Calculated properties

* yttrium tin selenide Y5SnSe4 (I4/m), (100) slab, 4.6 Å thick: DFT-HSE06 (remark: doubtful) work function 2.85 eV
* Ta6W5Mo intermetallic (Immm), (010) slab, 6.8 Å thick: DFT-r2SCAN work function 4.87 eV
* Sc5Al3 intermetallic (P4/mmm), (110) slab, 6.6 Å thick: DFT (LDA) work function 3.02 eV
* PdAuIn2 intermetallic (Fm-3m), (110) slab, 7.0 Å thick: TM work function 4.47 eV